{"compound": "monoclinic Mo1 S5 Se3 W3", "space_group": "Cm, #8", "system": "Bi_Se (site 1 of 3), 1 in every 6 substituted", "method": "PET-OMat-S+D3(BJ) (machine-learned potential)", "energy of substitution [eV]": 1.84}
{"compound": "wurtzite HgS", "space_group": "P63mc, #186", "system": "Cu_Hg, 1 in every 18 substituted", "method": "PBE+D3", "remark": "doubtful: it includes the strain energy of another functional's geometry", "energy of substitution [eV]": 0.85}